First-principles data

CCSD(T)//ωB97X-D3(BJ) run on gas-phase I⁺ formation via e⁻ + GaI → Ga + I⁺ + 2e⁻ (remark: not checked against measurements) finished: reaction threshold energy from thermochemistry at 0 K = 13.63 eV
r²SCAN with spin–orbit coupling + Boltzmann transport with a constant mean free path run on Nb3Bi (space group Pm-3n), r2SCAN structure (remark: not checked against measurements) finished: three-axis average of the transverse orbital MR at a field-mean free path product of 100 T nm = 5.9 %, three-axis average of the transverse orbital MR at a field-mean free path product of 1000 T nm = 120 %, three-axis-averaged longitudinal orbital magnetoresistance at Bλ = 100 T·nm = 2.2 %, three-axis-averaged longitudinal orbital magnetoresistance at Bλ = 1000 T·nm = 28 %
PBE0-D3(BJ)//ωB97X-D3(BJ) run on gaseous InH(NMe3), name: hydrido(trimethylamine)indium (remark: not checked against measurements; the ion is at best metastable) finished: VDE (anion optimizes to a loose complex of fragments) = 0.41 eV
ωB97M-V//ωB97X-D3(BJ) run on the gas-phase reaction HfCpCl3 + SiH(NH2)3 → HfHCl3 + Si(NH2)3(cyclo[CHCHCHCHCH]), second reactant: a molecular model of a hydride on nitride; surface modeled: silicon nitride (remark: not checked against measurements; the saddle lies below the separated products; another of the model's groups binds in the highest saddle, which may lie too low) finished: enthalpy of the singlet transition state relative to the separated reactants at 298 K = 130.1 kJ/mol
DFT-HSE06 run on HfO2 (space group Pca2_1), titanium substitutional on hafnium (TiHf), lowest-energy configuration for each charge state (remark: not checked against measurements) finished: E(0/1-) - E_VBM = 3.71 eV, linear pressure coefficient of ε(0/-1) − E_VBM = 16 meV/GPa, d(EC − ET)/dp, 0/-1 level = -7 meV/GPa
CCSD(T)//ωB97X-D3(BJ) run on the gas-phase ion-pair formation e⁻ + BaH → Ba⁺ + H⁻ + e⁻ (remark: not checked against measurements) finished: reaction threshold energy from thermochemistry at 0 K = 6.43 eV
DFT-HSE06 run on Li/Ti co-substituted wurtzite AlN with cation-site fractions of 8.33% Li and 16.7% Ti, zero stress, one Al36Ti8Li4N48 special quasirandom structure (SQS) finished: √(C33^D/ρ) = 9.43 km/s
optB88-vdW//rev-vdW-DF2 run on the reaction Al(CH3CH(CH2)CH3)2F* → Al(CH3CH(CH2)CH3)F* + CH3CH(CH2)CH3* on Al/Rh-terminated RhAl(110) (remark: this method puts whole depositions too far uphill) finished: reaction energy with each species adsorbed separately = 0.03 eV
r²SCAN-D4//ωB97X-D3(BJ) run on gaseous Se(vinyl)Cl, name: chloro(vinyl)selenium (remark: not checked against measurements) finished: vertical ionization energy = 8.45 eV, IE_ad = 8.37 eV, VEA = 0.44 eV, EA (adiabatic) = 1.81 eV, vertical detachment energy (VDE) of the anion = 2.99 eV
PBEsol on r²SCAN geometries run on AlSb (space group F-43m), APB on (110), p-type, carrier concentration 10×10²⁰ cm⁻³ (remark: not checked against measurements) finished: planar fault energy = 336 mJ/m²
rev-vdW-DF2 run on CsCl-type RuSi(110) slab with one Ag-for-Si substitution 4.2 Å below its Ru/Si-terminated surface (remark: this method missed its lab check on pure metals) finished: substitution energy of Ag for Si relative to bulk Ag and bulk Si = 2.85 eV
ωB97M-V//ωB97X-D3(BJ) run on gaseous IrCl3(NH2), name: amidotrichloroiridium (remark: not checked against measurements; a ground state's spin is unsure) finished: EA (adiabatic) = 3.97 eV, vertical detachment energy (VDE) of the anion = 4.19 eV
r²SCAN + dilute-defect thermodynamics run on Ti5Si3 (space group P6_3/mcm), silicon vacancy (VSi) (remark: this method missed its lab check on diffusion in compounds; uses lower magnetic states in which it wasn't relaxed) finished: apparent defect formation energy at 300 °C, stoichiometric composition = 2.14 eV, effective defect formation energy E_f,eff from the local Arrhenius slope of concentration at 300 °C, off-stoichiometric with 0.2 at.% excess Si = 3.75 eV, effective defect formation energy E_f,eff from the local Arrhenius slope of concentration at 300 °C, off-stoichiometric with 0.2 at.% excess Ti = 1.14 eV
HSE06-D3(BJ)//r²SCAN+rVV10 with a CCSD(T) cluster correction run on α-quartz SiO2(0001) with 9.7 geminal silanols per nm², etch step (*O)2SiF2 + CF4(g) → (*O)SiF3 + *OCF3 (CF4 breaking the Si-O back bond), 1.44 nm² cell (remark: r2SCAN+rVV10 missed its lab check on barriers; a lower path may exist) finished: intrinsic activation barrier (referenced to the adsorbed reactants) = 4.72 eV, E(TS) − E(separated reactants) = 4.59 eV, energy barrier for the reverse reaction = 2.58 eV, overall forward barrier (maximum energy rise between any two states in reaction order) = 4.72 eV
r²SCAN+rVV10//rev-vdW-DF2 run on surface reaction SiF_ads + H_ads → HF_ads + Si_ads on Mo(110) (remark: the same calculation in rev-vdW-DF2 missed its lab check) finished: activation energy Ea (reference: reactants adsorbed separately) = 2.79 eV
r²SCAN on HSE06 geometries run on InGaZnO4 (space group P2/m), N on O's site next to N on O's site, Ga and Zn ordered in rows, charge +3, spin 1/2, on the O site with 2 Ga and 2 Zn at a mean 1.99 Å and the O site with 1 Ga and 3 In at a mean 2.15 Å, about Cs symmetry, nucleus: In with 6 O at 2.10 to 2.40 Å and 1 N at 2.35 Å, 2.35 Å from the atom with the most spin (remark: the isotropic part lacks core polarization) finished: isotropic part of the ¹¹⁵In hyperfine interaction = 124 MHz, axial component of the ¹¹⁵In hyperfine tensor, (A∥ − a_iso)/2 = 18.2 MHz